Calculated properties

crystal; system; functional; remark; result
gas-phase reaction Hf(NMe2)4(thf) → Hf(NMe2)4 + THF; thf: tetrahydrofuran; ωB97M-V//PBE0-D3(BJ); not checked against measurements; "bond dissociation enthalpy at 298 K 56.7 kJ mol⁻¹; Gibbs energy change on reaction at 298 K and 1 bar -1 kJ mol⁻¹; Gibbs energy change on reaction at 500 K and 1 bar -41 kJ mol⁻¹; Gibbs energy change on reaction at 700 K and 1 bar -79 kJ mol⁻¹"
gas-phase reaction SeHPh → SeH + Ph; -; CCSD(T)//PBE0-D3(BJ); not checked against measurements; bond dissociation enthalpy at 298 K 312.5 kJ mol⁻¹
gas-phase reaction GeCl2(SMe2) → GeCl2 + Me2S; -; ωB97M(2)//PBE0-D3(BJ); not checked against measurements; bond dissociation enthalpy at 298 K 76.1 kJ mol⁻¹
gas-phase reaction MoO(NEtMe)4 → MoO(NEtMe)3 + NEtMe; -; r²SCAN-D4//PBE0-D3(BJ); not checked against measurements; bond dissociation enthalpy at 298 K 159.2 kJ mol⁻¹
gas-phase reaction Fe(PF3)3 → Fe(PF3)2 + PF3; -; ωB97M(2)//PBE0-D3(BJ); this method missed its lab check; bond dissociation enthalpy at 298 K 187.9 kJ mol⁻¹
the gas-phase reaction SbMe2(SiMe3) → SbMe2 + SiMe3; -; PBE0-D3(BJ); -; "bond dissociation enthalpy at 298 K 246.1 kJ mol⁻¹; reaction entropy ΔSr (298 K, 1 bar) 167 J/(mol K)"
gas-phase reaction GaH2(NCO) → GaH2 + NCO; -; ωB97M-V//PBE0-D3(BJ); not checked against measurements; "bond dissociation enthalpy at 298 K 439.8 kJ mol⁻¹; Gibbs energy change on reaction at 298 K and 1 bar 396 kJ mol⁻¹; Gibbs energy change on reaction at 500 K and 1 bar 365 kJ mol⁻¹; Gibbs energy change on reaction at 700 K and 1 bar 335 kJ mol⁻¹"
gas-phase reaction Y(allyl)3 → Y(allyl)2 + allyl; -; PBE0-D3(BJ); not checked against measurements; "bond dissociation enthalpy at 298 K 294.6 kJ mol⁻¹; reaction entropy ΔSr (298 K, 1 bar) 192 J/(mol K)"
gas-phase reaction GeCl4(py) → GeCl4 + pyridine; py: pyridine; r²SCAN-D4//PBE0-D3(BJ); not checked against measurements; bond dissociation enthalpy at 298 K 15.5 kJ mol⁻¹
the gas-phase reaction Sr(hfac)2 → Sr(hfac) + hfac; hfac: hexafluoroacetylacetonato; r²SCAN-D4//PBE0-D3(BJ); not checked against measurements; bond dissociation enthalpy at 298 K 499.6 kJ mol⁻¹
gas-phase reaction SiH3(SMe) → SiH3 + SMe; -; PBE0-D3(BJ); not checked against measurements; "bond dissociation enthalpy at 298 K 339.5 kJ mol⁻¹; reaction entropy ΔSr (298 K, 1 bar) 150 J/(mol K)"
the gas-phase reaction HfMe2 → HfMe + Me; -; ωB97M(2)//PBE0-D3(BJ); "not checked against measurements; spin-orbit coupling is treated only roughly"; bond dissociation enthalpy at 298 K 304.9 kJ mol⁻¹
the gas-phase reaction Hf(MeCp)(NH2)3 → Hf(MeCp)(NH2)2 + NH2; -; r²SCAN-D4//PBE0-D3(BJ); not checked against measurements; bond dissociation enthalpy at 298 K 406.1 kJ mol⁻¹
gas-phase reaction Mg(acac)2(SMe2) → Mg(acac)2 + Me2S; acac: acetylacetonato; r²SCAN-D4//PBE0-D3(BJ); not checked against measurements; bond dissociation enthalpy at 298 K 36.4 kJ mol⁻¹
gas-phase reaction Sb(tBu)Cl2 → SbCl2 + tBu; -; PBE0-D3(BJ); -; "bond dissociation enthalpy at 298 K 208.2 kJ mol⁻¹; reaction entropy ΔSr (298 K, 1 bar) 198 J/(mol K)"
gas-phase reaction Cu(hfac)2(C2H4) → Cu(hfac)2 + C2H4; hfac: hexafluoroacetylacetonato; PBE0-D3(BJ); "this method missed its lab check; a ligand is only loosely held"; "bond dissociation enthalpy at 298 K 26.2 kJ mol⁻¹; reaction entropy ΔSr (298 K, 1 bar) 124 J/(mol K)"